Calculated properties

At the r²SCAN+U+rVV10 level, Ba$_5$SrNd$_2$Fe$_4$O$_{15}$ (space group Cc, monoclinic) shows a bulk modulus of 101 GPa.